Calculated properties

crystal, symmetry, case, functional, remark, electron effective mass m* [m_e], measured
brookite TiO2, -, "uniaxial ε_[100] = +1.5%, ε_⊥ = 0", r2SCAN, -, 1.38, "unstrained TiO2 (anatase, I41/amd): electron mass = 1 m_e (single crystal)"
C16H4Cl4N4, "P-1, #2", under 6 GPa, r2SCAN+D3(BJ), doubtful, 0.95, -
Ca2 N3 Nb1, "C2/c, #15", -, PBEsol, doubtful, 1.07, -
Ag1 C1 N1 O1, "P21/m, #11", under 1.5 GPa, rev-vdW-DF2, doubtful, 2.04, -